DFT results

We ran r2SCAN+rVV10 on rev-vdW-DF2 geometries on an ordered monolayer of the amine C4H11N (R-NH2 → RNH2*, R = butyl) on bare (111)-oriented gold surface (3.92 molecules/nm², 2 per cell) (remark: not checked against measurements; without the herringbone reconstruction) and found that its work function of the uncoated surface is 5.30 eV.
We ran rev-vdW-DF2 on an ordered monolayer of the carboxylic acid C11H5F17O2 (R-COOH → RCOO* + ½ H2, R = 1H,1H,2H,2H-perfluorodecyl) on bare (111)-oriented palladium surface (2.54 molecules/nm², 1 per cell) (remark: not checked against measurements; r2SCAN+rVV10's magnetism here may be an artefact) and found that its work function of the uncoated surface is 5.57 eV.
We ran r2SCAN+rVV10 on rev-vdW-DF2 geometries on an ordered monolayer of the thiol C18H38S (R-SH → RS* + ½ H2, R = octadecyl) on bare tetragonal W2N(001), of the β-Mo2N type (5.46 molecules/nm², 1 per cell) (remark: not checked against measurements) and found that its work function of the uncoated surface is 3.92 eV.
We ran BEEF-vdW on rev-vdW-DF2 geometries on an ordered monolayer of the thiol C6H6S (R-SH → RS* + ½ H2, R = phenyl) on bare (110)-oriented copper surface (4.46 molecules/nm², 2 per cell) (remark: not checked against measurements) and found that its work function of the uncoated surface is 4.65 eV.